Simulation summary

compound	symmetry	case	functional	DOS near E$_F$ (about ±0.2 eV) [states/eV per atom]
La$_2$YSc	R3m	(11-20) slab, 3.5 Å slab	DFT-r2SCAN	2.205
ThCuPO	P4/nmm	(100) slab, 11.6 Å slab	DFT-r2SCAN	0.051
CaHf$_2$Ir$_2$	I4/mmm	-	EV93	0.660
ScGeTe$_4$	Cmc2$_1$	two-dimensional (2D) nanosheet, 2-layer slab	r²SCAN+rVV10	0.352